Simulation summary

Q: What does PBE0@PBE give for Ta2O5 (tantalum pentoxide) [#65]?
A: The calculated band gap Eg is 4.7 eV.
Measurements on Ta2O5 (phase not stated) find a band gap of 4.0 eV (n-type).

Q: What does GFN1-xTB (tight binding) give for WMoSe3S [P3m1]?
A: The mean atomic volume is 19 Å³ per atom.